{"compound": "ramsdellite TiO2", "space_group": "Pnma", "method": "DFT (r2SCAN)", "1D u_rms(Ti) at 0 K [Å]": 0.042, "1D u_rms(O) at 0 K [Å]": 0.054}
{"compound": "Ca1 Mg2 N2", "space_group": "P-3m1, no. 164", "method": "DFT (r2SCAN)", "1D u_rms(Ca) at 0 K [Å]": 0.048, "1D u_rms(Mg) at 0 K [Å]": 0.049, "1D u_rms(N) at 0 K [Å]": 0.056}
{"compound": "Ca1 O6 Ta2", "space_group": "Pnma, no. 62", "method": "DFT (r2SCAN)", "1D u_rms(Ca) at 0 K [Å]": 0.048, "1D u_rms(Ta) at 0 K [Å]": 0.027, "1D u_rms(O) at 0 K [Å]": 0.054}
{"compound": "ordered Na0.5Li0.5AlTe2", "space_group": "I-4, no. 82", "method": "r²SCAN+rVV10", "1D u_rms(Na) at 0 K [Å]": 0.081, "1D u_rms(Li) at 0 K [Å]": 0.106, "1D u_rms(Al) at 0 K [Å]": 0.056, "1D u_rms(Te) at 0 K [Å]": 0.047}
{"compound": "Zr5TaSi4", "space_group": "P4/m", "method": "DFT (r2SCAN)", "1D u_rms(Zr) at 0 K [Å]": 0.034, "1D u_rms(Ta) at 0 K [Å]": 0.029, "1D u_rms(Si) at 0 K [Å]": 0.045}
{"compound": "B2 Fe3 U1", "space_group": "P6/mmm, no. 191", "method": "DFT (r2SCAN)", "1D u_rms(U) at 0 K [Å]": 0.029, "1D u_rms(Fe) at 0 K [Å]": 0.040, "1D u_rms(B) at 0 K [Å]": 0.058}
{"compound": "Eu1 F6 K2", "space_group": "Immm, no. 71", "method": "DFT (r2SCAN)", "1D u_rms(K) at 0 K [Å]": 0.058, "1D u_rms(Eu) at 0 K [Å]": 0.034, "1D u_rms(F) at 0 K [Å]": 0.068}
{"compound": "Cd1 O4 S1", "space_group": "Cmcm, no. 63", "method": "DFT (r2SCAN)", "1D u_rms(Cd) at 0 K [Å]": 0.042, "1D u_rms(S) at 0 K [Å]": 0.043, "1D u_rms(O) at 0 K [Å]": 0.064}